Computed values

According to r2SCAN+rVV10 shifted to the HSE06 gap, Hf1 Se3 Sn1 [Pnma, no. 62] has a computed absorption edge offset above Eg of 0.53 eV, a direct absorption onset at α = 10 μm⁻¹ of 2.30 eV, an α_dir(589 nm) of 2.0 per μm and an ideal solar cell efficiency η (thickness L = 0.5 μm, direct absorption) of 21.3 %.
According to DFT (r2SCAN), ZrTaC2 [R-3m] has an ε2 at 0.5 eV excluding the intraband (Drude) term of 48, an ε2 at 0.75 eV excluding the intraband (Drude) term of 17, an ε2 at 1 eV excluding the intraband (Drude) term of 9.4, an ε2 at 1.25 eV excluding the intraband (Drude) term of 6.8, an ε2 at 1.5 eV excluding the intraband (Drude) term of 5.2 and an ε2 at 2 eV excluding the intraband (Drude) term of 4.7.
At the DFT (r2SCAN) level, Co2 Hf3 Zr1 [Fmm2, no. 42] shows a Hf–Co nearest-neighbor distance of 2.68 Å and a Zr–Co nearest-neighbor distance of 2.70 Å.
According to DFT (r2SCAN), Cd1 Cu1 Sm1 [P-62m, no. 189] has a partial DOS of Sm 5d states at EF per eV and Sm atom of 1.25, a partial DOS of Cu 3d states at EF per eV and Cu atom of 0.089 and a partial DOS of Cd 4d states at EF per eV and Cd atom of 0.011.
At the DFT (r2SCAN) level, Al4 La1 Rh1 [Cmcm, no. 63] shows a bandwidth of hyperbolic dispersion of 0.00 eV and an avg. Im ε_inter for λ from 800 to 2500 nm of 41.
According to DFT (r2SCAN), Ni1 Si2 Y2 Zn1 [Pmm2, no. 25] has a plasma frequency ωp of 3.84 eV, an rms electron group velocity at EF of 4.59 ×10⁵ m/s, a bulk resistivity × electron mean free path of 16.1 ×10⁻¹⁶ Ω m², a minimum unscreened plasma frequency of 3.38 eV, a maximum plasma energy ħω_p of 4.38 eV and a resistivity–mean free path product along the best axis of 13.0 ×10⁻¹⁶ Ω m².
At the r2SCAN+rVV10 level, Ba2SrAl2P4 [C2/m] shows a ⟨V_Bader⟩(Ba) of 28.5 Å^3, a ⟨V_Bader⟩(Sr) of 18.3 Å^3, a ⟨V_Bader⟩(Al) of 6.9 Å^3 and a ⟨V_Bader⟩(P) of 36.2 Å^3.
According to DFT (r2SCAN), Au1 La2 Pt1 Zn4 [Amm2, no. 38] has an ε2 at 0.5 eV excluding the intraband (Drude) term of 72, an ε2 at 0.75 eV excluding the intraband (Drude) term of 47, an ε2 at 1 eV excluding the intraband (Drude) term of 34, an ε2 at 1.25 eV excluding the intraband (Drude) term of 26, an ε2 at 1.5 eV excluding the intraband (Drude) term of 18 and an ε2 at 2 eV excluding the intraband (Drude) term of 19.
At the DFT (r2SCAN) level, Ca2 O6 Rh1 Y1 [P21/c, no. 14] shows a principal EFG component Vzz at the Rh site of 3.14 ×10²¹ V/m² and an asymmetry parameter of the electric field gradient at Rh of 0.22.
According to DFT (r2SCAN), Fe3 Mn2 [P4/mmm, no. 123] has an ε2 at 3 eV excluding the intraband (Drude) term of 13 and an ε2 at 5 eV excluding the intraband (Drude) term of 6.7.
At the DFT (r2SCAN) level, Cr3 Rh1 [Pm-3n, no. 223] shows a magnetic moment of 0.0 μB/atom.
At the hybrid DFT (HSE06) level, NpO2(SeO3) [P21/m] shows a computed bandgap of 3.4 eV.